First-principles data

When AlN2Zr4 (#63) is calculated with DFT-r2SCAN, the shear modulus is 100 GPa and the Young's modulus is 250 GPa. We ran RPBE on the (010) face of CuSe2 (copper diselenide) (#58) (slab: large) and found that its adsorption energy of H by RPBE is 0.44 eV, its adsorption energy of CO by RPBE is -0.05 eV and its adsorption energy of H less that of CO by RPBE is 0.48 eV.